First-principles data

## Ga2 Se6 Sr3 in I4/mmm
DFT-PBEsol results
bulk modulus K: 47 GPa